In the lab, unstrained Si3N4 (amorphous) shows a band gap of 5.0 eV (298 K). PBE0 predicts that willemite-II Si$_3$N$_4$ (-0.5% biaxial strain parallel to (001)) has a calculated band-gap energy of 6.27 eV. DFT-PBE predicts that Fe$_3$O$_5$ [Amm2] (remark: doubtful) has a N(E) within ~0.4 eV of E$_F$ of 0.728 states/eV per atom.